DFT results

| formula | symmetry | method | remark | result |
|---|---|---|---|---|
| PtAu4 | Immm | r2SCAN | - | formation enthalpy 0.0 eV/atom |
| TaW2Ru | Fm-3m | PET-MAD-S 1.6 (machine-learned potential) | - | mean atomic volume 16 Å³ per atom |
| Zn2CrO4 | C2/c | HSE06 | doubtful: two programs disagree under PBEsol | avg. NN distance at the Cr site (4 neighbors) 1.770 Å |
| CSe2 | P42/mnm | r2SCAN+D3(BJ) | - | formation enthalpy 0.7 eV/atom |